First-principles data

r2SCAN+rVV10 predicts that FeCoNi6 (space group Fm-3m) has a magnetic moment of 1.2 μB per atom. r2SCAN gives a (100)-oriented surface of Nb3N (space group Pnma) (11.0 Å thin film) a mean distance to the nearest neighbour of 2.137 Å, a distance between the film's outermost nuclei of 9.640 Å and a shortest distance between two atoms of 2.100 Å. PBEsol predicts that a (010) surface slab of Ga (~12 Å thick, outermost Ga replaced by Al) (remark: doubtful) has a density of states within about 0.2 eV of the Fermi level of 0.408 states/eV per atom. PET-OMat-S (machine-learned potential) gives ZrTa4Nb3N8 (space group P3m1) a shear modulus (Hill average) of 165.6 GPa, a Young's modulus (Hill average) of 424.7 GPa, an elastic constant C11 of 546.7 GPa, an elastic constant C12 of 224.2 GPa, an elastic constant C13 of 203.8 GPa and an elastic constant C33 of 569.1 GPa. PBEsol predicts that a nanosheet of LaBrI2 has an electron affinity of 3.7 eV. r2SCAN gives Y2Zn2Pb (space group P4/mbm) a volume of 23 Å³ per atom. HSE06 predicts that a (110)-oriented surface of Pd3Ni7 (space group C2/m) (10.4 Å thin film) has a density of states within about 0.2 eV of the Fermi level of 0.275 states/eV per atom, a spin polarisation near the Fermi level of -21.34 % and a largest spin moment on one atom of 1.248 μB. optB86b-vdW gives Pb_Sn in KSn2I5 (space group Fmmm) (1 in every 8 substituted) (remark: doubtful: the cells may differ in a second way, such as a distortion that only some of them made, so their differences needn't come from the stated change) a calculated widest gap near the Fermi level of 1.641 eV and a calculated gap between filled and empty levels of 1.641 eV.